## amorphous HfO2 film surface with an areal OH density of 6.7/nm², reaction O-H* + HfCp2Cl2 → O-Hf(C5H5)2Cl* + HCl (HfCp2Cl2 = dichlorobis(cyclopentadienyl)hafnium), simulation cell cross-section 1.19 nm²
r2SCAN+rVV10 results
remark: one patch of a glass that a learned potential made
Hf-O distance of the bond formed in the reaction, in the product geometry: 1.93 angstrom

## amorphous SiO2 with 4.1 OH per nm², reaction O-H* + Hf(MeCp)2Me(OMe) → O-Hf(MeCp)2(OMe)* + CH4 (Hf(MeCp)2Me(OMe) = methoxo(methyl)bis(methylcyclopentadienyl)hafnium), 1.45 nm² cell
r2SCAN+rVV10 results
remark: one patch of a glass that a learned potential made; the reference surface relaxed to a lower form; the slab has a lower form
Hf-O distance of the bond formed in the reaction, in the product geometry: 2.08 angstrom

## bare anatase TiO2(101), reaction Hf(NMe2)4 → Hf(NMe2)3* + NMe2* (dissociative adsorption), 1.16 nm² cell
r2SCAN+rVV10 results
Hf–O distance for the bond formed in the reaction, in the product: 2.03 angstrom
N–Ti distance for the bond formed in the reaction, in the product: 1.91 angstrom

## hydroxylated α-Al2O3(0001) with 15.3 bridging OH/nm², reaction O-H* + HfBr4 → O-HfBr3* + HBr (first ligand exchange), periodic surface cell, 1.37 nm²
r2SCAN+rVV10 results
Hf–O distance for the bond formed in the reaction, in the product: 1.97 angstrom